{"compound": "DyTl3", "space_group": "Pm-3m, no. 221", "method": "r2SCAN", "average QTAIM atomic volume of Dy [Å^3]": 19.2, "average QTAIM atomic volume of Tl [Å^3]": 28.6}
{"compound": "La2Pd4GaSn3", "space_group": "P-4m2, no. 115", "method": "r2SCAN", "average QTAIM atomic volume of La [Å^3]": 23.2, "average QTAIM atomic volume of Pd [Å^3]": 22.4, "average QTAIM atomic volume of Ga [Å^3]": 17.6, "average QTAIM atomic volume of Sn [Å^3]": 22.1}
{"compound": "YSc2AuO", "space_group": "P4/mmm, no. 123", "method": "r2SCAN", "average QTAIM atomic volume of Y [Å^3]": 15.0, "average QTAIM atomic volume of Sc [Å^3]": 12.2, "average QTAIM atomic volume of Au [Å^3]": 38.5, "average QTAIM atomic volume of O [Å^3]": 11.9}
{"compound": "Y2MgRh4P3", "space_group": "P-4m2, no. 115", "method": "r2SCAN", "average QTAIM atomic volume of Y [Å^3]": 14.4, "average QTAIM atomic volume of Mg [Å^3]": 5.4, "average QTAIM atomic volume of Rh [Å^3]": 19.3, "average QTAIM atomic volume of P [Å^3]": 17.5}
{"compound": "KBaBi", "space_group": "P63/mmc, no. 194", "method": "r2SCAN+rVV10", "average QTAIM atomic volume of K [Å^3]": 24.2, "average QTAIM atomic volume of Ba [Å^3]": 32.4, "average QTAIM atomic volume of Bi [Å^3]": 63.3}
{"compound": "NaPd(SO4)2", "space_group": "C2/m", "method": "r2SCAN", "average QTAIM atomic volume of Na [Å^3]": 9.0, "average QTAIM atomic volume of Pd [Å^3]": 12.4, "average QTAIM atomic volume of S [Å^3]": 3.7, "average QTAIM atomic volume of O [Å^3]": 15.1}
{"compound": "AgCrSe2", "space_group": "R-3m", "method": "r2SCAN", "average QTAIM atomic volume of Ag [Å^3]": 27.4, "average QTAIM atomic volume of Cr [Å^3]": 10.6, "average QTAIM atomic volume of Se [Å^3]": 26.6}
{"compound": "Ti3Ta3Pt2", "space_group": "Pmm2", "method": "r2SCAN", "average QTAIM atomic volume of Ti [Å^3]": 11.0, "average QTAIM atomic volume of Ta [Å^3]": 16.5, "average QTAIM atomic volume of Pt [Å^3]": 24.9}
{"compound": "Ca2Cu7Zn3", "space_group": "P2/m, no. 10", "method": "r2SCAN", "average QTAIM atomic volume of Ca [Å^3]": 13.4, "average QTAIM atomic volume of Cu [Å^3]": 15.6, "average QTAIM atomic volume of Zn [Å^3]": 16.2}
{"compound": "CrPaO4", "space_group": "Pbcn, no. 60", "method": "r2SCAN+U", "average QTAIM atomic volume of Cr [Å^3]": 7.6, "average QTAIM atomic volume of Pa [Å^3]": 15.7, "average QTAIM atomic volume of O [Å^3]": 12.9}
{"compound": "Ni3O4", "space_group": "C2/m, no. 12", "method": "r2SCAN+U", "average QTAIM atomic volume of Ni [Å^3]": 7.9, "average QTAIM atomic volume of O [Å^3]": 11.3}
{"compound": "La2Pt6Ge", "space_group": "C2/m, no. 12", "method": "r2SCAN", "average QTAIM atomic volume of La [Å^3]": 19.1, "average QTAIM atomic volume of Pt [Å^3]": 20.1, "average QTAIM atomic volume of Ge [Å^3]": 13.2}
{"compound": "ScIrCuSi2", "space_group": "I-4m2, no. 119", "method": "r2SCAN", "average QTAIM atomic volume of Sc [Å^3]": 11.3, "average QTAIM atomic volume of Ir [Å^3]": 23.3, "average QTAIM atomic volume of Cu [Å^3]": 12.5, "average QTAIM atomic volume of Si [Å^3]": 14.2}
{"compound": "Sc4AgAl", "space_group": "C2/m, no. 12", "method": "r2SCAN", "average QTAIM atomic volume of Sc [Å^3]": 15.9, "average QTAIM atomic volume of Ag [Å^3]": 30.1, "average QTAIM atomic volume of Al [Å^3]": 30.5}
{"compound": "KOsTeO6", "space_group": "P312", "method": "r2SCAN", "average QTAIM atomic volume of K [Å^3]": 20.7, "average QTAIM atomic volume of Os [Å^3]": 11.1, "average QTAIM atomic volume of Te [Å^3]": 9.1, "average QTAIM atomic volume of O [Å^3]": 15.8}
{"compound": "Zr11Co4Zn9", "space_group": "Cmmm, no. 65", "method": "r2SCAN", "average QTAIM atomic volume of Zr [Å^3]": 15.9, "average QTAIM atomic volume of Co [Å^3]": 17.2, "average QTAIM atomic volume of Zn [Å^3]": 19.2}